Task: estimate the LAK on r²SCAN geometries result for an O atom (bonded to 2 Ga and 1 Zn at 1.81 to 2.07 Å) (the higher in coupling of 2 such) in amorphous multicomponent oxide with In, Ga and Zn cations in a mole ratio of 1:3:2 (melt-quench model no. 7, without defects) (remark: such values missed their lab check; a learned potential made the glass).
Answer: quadrupole coupling C_Q of ¹⁷O 4.92 MHz

Q: What does r²SCAN+rVV10 give for Si substituting for Zr at the 180° domain wall on (010) in ferroelectric orthorhombic (Pca2_1) ZrO2 (Pbca-like wall, tetragonal mode reversed, polar layers in registry, charge state 0, defect at (0, 0, 0) in the nonpolar parent cell, one defect per 54 Å² of wall) (remark: not checked against measurements)?
A: The binding energy to the wall (positive if they attract) is 0.012 eV and the size of its energy difference between the two domains is 0.001 eV.

Q: What does PBEsol ΔSCF on r²SCAN+rVV10 geometries give for a surface Si atom (bonded to 3 O, and to O of the adsorbate; 1.5 Å below the adsorbate-free surface's top heavy atom) beside reacted O2 (turned into CH3O2 (with CH3 from the slab, on Si)) on amorphous SiO2 with 4.1 Si-CH3 per nm² (coverage 0.69 per nm²) (remark: its lab check passed, but had no case like this; one small patch, and a learned potential made the glass; other products may be lower)?
A: The core-level Si 2p3/2 binding energy (from the vacuum level of the adsorbate-free surface, calibrated to one measured line) is 107.82 eV and the core-level Si 2p3/2 binding-energy shift (relative to the substrate's own line) is -0.02 eV.

Task: estimate the ωB97M-V//ωB97X-D3(BJ) result for the gas-phase ion-pair formation e⁻ + Ru(CO)3(py) → Ru(CO)2(py)⁻ + CO⁺ + e⁻ (py: pyridine) (remark: not checked against measurements).
Answer: thermochemical threshold energy at 0 K 14.80 eV

Task: estimate the HSE06 + one-dimensional multiphonon theory result for Mo on Zr's site in monoclinic ZrO2 (P21/c) (net spin 2 μB at charge 0 and 3 μB at charge -1) (remark: such values missed their lab check badly, and real capture can be far faster).
Answer: direct multiphonon capture cross-section at 300 K (electron capture at charge 0) 1.1e-15 cm², direct multiphonon capture cross-section at 150 K (electron capture at charge 0) 1.7e-15 cm², direct multiphonon capture cross-section at 450 K (electron capture at charge 0) 7.6e-16 cm², direct multiphonon capture coefficient at 300 K (electron capture at charge 0) 7.1e-09 cm³/s and activation energy of the capture cross-section near 300 K (electron capture at charge 0) -0.02 eV

Q: What does harmonic transition-state theory on rev-vdW-DF2 give for SiH2I2(a) → SiH2I(a) + I(a) on the Si-terminated (112) face of the tetragonal polymorph of MoSi2 (remark: this method missed its lab check on barriers)?
A: The log10 of the forward rate constant in s⁻¹ (200 °C) is 10.6, the log10 of the forward rate constant in s⁻¹ (300 °C) is 10.9, the log10 of the forward rate constant in s⁻¹ (400 °C) is 11.1, the log10 of the backward rate constant in s⁻¹ (300 °C, per site at unit coverages) is -0.9 and the log10 of the reaction probability per collision from the gas (300 °C) is -0.8.

Task: estimate the LC-ωPBE-D3(BJ)/SMD//B3LYP-D4 result for the H3O⁺-promoted hydrolysis of the Si–N bond of the Si3N4 model cluster Si(NH2)3-NHSi(NH2)3 in water (explicit solvation by 3 further H2O, 1 mol dm⁻³ etchant, by an associative mechanism) (remark: this method missed its lab check; in ωB97M-V/SMD it lies below a neighboring minimum, so is no barrier from that side).
Answer: Gibbs energy of the second transition state relative to the separated reactants (H transfer, 25 °C) -41.9 kJ/mol, Gibbs energy of the fourth transition state relative to the separated reactants (2 H transfers, 25 °C) -42.2 kJ/mol and Gibbs energy of the fifth transition state relative to the separated reactants (H transfer, 25 °C) -38.1 kJ/mol

Task: estimate the ωB97M-V//ωB97X-D3(BJ) result for the gas-phase dissociation AlMe(SMe)⁺ → Al(SMe)⁺ + CH3 (remark: not checked against measurements).
Answer: dissociation energy at 0 K 3.48 eV

Q: What does ωB97X-D3(BJ) give for gaseous nPrOH (name: 1-propanol)?
A: The shortest C-H bond length is 1.091 Å, the longest C-H bond length is 1.100 Å, the shortest C-C bond length is 1.518 Å, the longest C-C bond length is 1.526 Å, the C-O bond length is 1.425 Å and the O-H bond length is 0.960 Å.

Task: estimate the rev-vdW-DF2 result for an ordered monolayer of the phosphonic acid C6H6F9O3P (R-PO(OH)2 → RPO3H* + ½ H2, R = 1H,1H,2H,2H-perfluorohexyl) on bare W(110) surface (2.83 molecules/nm², 1 per cell) (remark: this kind of calculation missed its lab check; such changes were mostly too negative).
Answer: change in work function on coating -1.73 eV

Task: estimate the DD-r²SCAN result for an oxygen-site vacancy in ordered Hf0.5Zr0.5O2 (Pc) (O position, neighbour shell 2 Hf + 2 Zr averaging 2.19 Å, spin moment 1 μB at q = -1, 0 μB at q = -2) (remark: the host also self-traps holes; such values missed their lab check).
Answer: vertical emission energy if radiative (hole capture at charge -2) 4.94 eV

Q: What does HSE06 at r²SCAN's lattice give for an antimony–nitrogen defect pair (Sb_Si–N_i) in diamond cubic Si (Fd-3m) (charge +2, Cs symmetry, local vibrational mode: the 2nd highest of 2)?
A: The harmonic wavenumber (64-site cell, one k-point) is 855 cm-1.

Task: estimate the PBEsol + Boltzmann transport with a constant relaxation time result for Ru5Si3 (Pbam) (r2SCAN structure, axes c < a < b) (remark: the same calculation in r2SCAN missed its lab check on Hall coefficients for a constant mean free path; the mean Hall coefficient's sign depends on the scattering that is assumed; so anisotropic that a polycrystal's value can lie far from the mean).
Answer: ordinary weak-field Hall coefficient at 295 K (negative if electron-like) (field along a) -0.624 ×10⁻¹⁰ m³/C, ordinary weak-field Hall coefficient at 295 K (negative if electron-like) (field along b) 1.19 ×10⁻¹⁰ m³/C, ordinary weak-field Hall coefficient at 295 K (negative if electron-like) (field along c) -0.823 ×10⁻¹⁰ m³/C and ordinary weak-field Hall coefficient at 295 K (negative if electron-like) (averaged over directions) -0.087 ×10⁻¹⁰ m³/C

Task: estimate the rev-vdW-DF2 result for C6H6(ads) on TiN(100) with N/Ti termination (remark: this method missed its lab check).
Answer: adsorption energy (negative if bound) -0.64 eV and formation energy (against CH4(g) and H2(g)) 5.72 eV

Task: estimate the r2SCAN meta-GGA result for an In atom (neighbours O at 2.12, 2.15, 2.16 and 2.26 Å; H at 1.77 Å; nearest metal Ga at 2.99 Å; 1.77 Å from the defect) at interstitial H (charge -1; as H on metal; nearest metals In at 1.8 Å, Ga at 1.9 Å, Ga at 3.2 Å, In at 3.3 Å and Ga at 3.7 Å) in amorphous In-Ga oxide (In:Ga = 1:2) (remark: not checked against measurements; a learned potential made the glass; usually not the lowest form at this charge; without the cell's charged background, about 0.2 eV higher per unit of positive charge; with the core hole its sign may differ).
Answer: initial-state In 1s binding-energy shift (relative to its element's mean in the defect-free film) -0.22 eV and initial-state In 1s binding-energy shift (relative to the same atom without the defect) -0.33 eV

Task: estimate the ωB97M-V//ωB97X-D3(BJ) result for the breakup of the free negative ion OsBr4⁻ into OsBr3⁻ and Br fragments (remark: not checked against measurements).
Answer: dissociation energy at 0 K 2.93 eV